First-principles data

- bare GaAs(110) surface, Cl atom (bonded to B; Cl-B 1.90 Å; one of 2 alike) of intact adsorbed BCl3, at a coverage of 0.74/nm²: PBEsol ΔSCF on r2SCAN+rVV10 geometries (remark: not checked against measurements) Cl 2p3/2 core-electron binding energy shift (ΔCEBE) relative to Cl bound to B in an isolated BCl₃ molecule -2.62 eV
- bare β-Si₃N₄ (0001) surface, Cl atom (in Cl2HSi; bonded to Si) of reacted SiHCl3 (split into Cl2HSi (on N and Si) and Cl (on Si)), at a coverage of 0.67/nm²: PBEsol ΔSCF on r2SCAN+rVV10 geometries (remark: not checked against measurements; the surface is metastable, as it has a lower form; other products may be lower) Cl 2p3/2 core-electron binding energy shift (ΔCEBE) relative to Cl bound to Si in an isolated SiHCl₃ molecule -0.60 eV
- Cl/Si(100)-(2×1) (1 ML, one Cl per dimer atom), Cl atom (in Cl2Si; bonded to Si; one of 2 alike) of reacted SiCl2 (turned into Cl3Si (with Cl from the slab, on Si)), at a coverage of 0.85/nm²: HSE06 ΔSCF on r2SCAN+rVV10 geometries (remark: not checked against measurements; other products may be lower) Cl 2p3/2 core-electron binding energy shift (ΔCEBE) relative to Cl bound to Si in an isolated SiCl₂ molecule -1.03 eV
- α-quartz SiO2(10-10) with 7.6 vicinal silanols per nm², Cl atom (bonded to Al; accepting an H bond from O; one of 2 alike) of intact adsorbed AlCl3, coverage 0.76 per nm²: HSE06 ΔSCF on r2SCAN+rVV10 geometries (remark: not checked against measurements) Cl 2p3/2 core-electron binding energy shift (ΔCEBE) relative to Cl bound to Al in an isolated AlCl₃ molecule -1.39 eV
- bare Ge(100) p(2×2) surface with tilted dimers, Cl atom (in Cl3Si; bonded to Si; one of 6 alike) of the adsorbed product of the step Si2Cl6 → SiCl3* + SiCl3* (SiCl3 = trichlorosilyl), at a coverage of 0.78/nm²: HSE06 ΔSCF on r2SCAN+rVV10 geometries (remark: not checked against measurements; the product may have lower forms) Cl 2p3/2 core-electron binding energy shift (ΔCEBE) relative to Cl bound to Si in an isolated Si₂Cl₆ molecule -2.20 eV
- bare TiN(100), Cl atom (bonded to Ti of the surface; one of 2 alike) of intact adsorbed SOCl2, coverage 0.86 per nm²: PBEsol ΔSCF on r2SCAN+rVV10 geometries (remark: not checked against measurements; partly dissociated, with a bond stretched by over 18%; at best metastable, as a reacted form is lower) ΔBE(Cl 2p3/2) vs. Cl bonded to S in SOCl₂(g) (adsorbate-free surface work function Φ added) -5.24 eV
- hydroxylated monoclinic ZrO₂(-111) surface (4.5 bridging OH/nm²), Cl atom (bonded to Si; accepting an H bond from O) of intact adsorbed SiCl4, at a coverage of 0.75/nm²: HSE06 ΔSCF on r2SCAN+rVV10 geometries (remark: not checked against measurements; partly dissociated, with a bond stretched by over 18%; a bond of the surface opens) Cl 2p3/2 core-electron binding energy shift (ΔCEBE) relative to Cl bound to Si in an isolated SiCl₄ molecule -3.42 eV
- bare C54-TiSi2(001), Cl atom (bonded to Si) of intact adsorbed SiH3Cl, coverage 0.64 per nm²: PBEsol ΔSCF on r2SCAN+rVV10 geometries (remark: not checked against measurements; the thin slab distorts; the surface is metastable, as it has a lower form; at best metastable, as a reacted form is lower) ΔBE(Cl 2p3/2) vs. Cl bonded to Si in SiH₃Cl(g) (adsorbate-free surface work function Φ added) -3.68 eV
- bare Al(111) surface, Cl atom (in Cl5Si2; bonded to Si, and to Al of the surface) of reacted Si2Cl6 (split into Cl5Si2 (on Al) and Cl (on Al)), at a coverage of 0.91/nm²: RPBE ΔSCF on r2SCAN+rVV10 geometries (remark: not checked against measurements; other products may be lower) ΔBE(Cl 2p3/2) vs. Cl bonded to Si in Si₂Cl₆(g) (adsorbate-free surface work function Φ added) -3.00 eV
- Ir(111)-(2×2) with 0.25 ML of O in fcc sites, Cl atom (bonded to In) of intact adsorbed InCl3, at a coverage of 0.98/nm²: r2SCAN ΔSCF on r2SCAN+rVV10 geometries (remark: not checked against measurements; partly dissociated, with a bond stretched by over 18%) ΔBE(Cl 2p3/2) vs. Cl bonded to In in InCl₃(g) (adsorbate-free surface work function Φ added) -2.48 eV, Cl 2p3/2 BE shift, initial-state part (adsorbate-free surface WF added, reference: Cl bonded to In in gas-phase InCl₃) -0.53 eV, Cl 2p3/2 BE shift due to final-state effects, referenced to Cl bound to In in InCl₃ vapor (WF of the adsorbate-free surface added to the BE) -1.95 eV
- HfO₂(001) (monoclinic, fluorinated, bridging F: 7.6 nm⁻²), Cl atom (bonded to Ti, and to Hf of the surface; one of 2 alike) of intact adsorbed TiCl4, at a coverage of 0.95/nm²: r2SCAN ΔSCF on r2SCAN+rVV10 geometries (remark: not checked against measurements; one of several forms of this termination; the surface is metastable, as it has a lower form) Cl 2p3/2 core-electron binding energy shift (ΔCEBE) relative to Cl bound to Ti in an isolated TiCl₄ molecule -1.44 eV, Cl 2p3/2 CLS in the initial-state approximation, relative to Cl bonded to Ti in isolated TiCl₄ molecules -0.33 eV, final-state component ΔE_final of the Cl 2p3/2 shift from Cl bonded to Ti in TiCl₄ gas -1.11 eV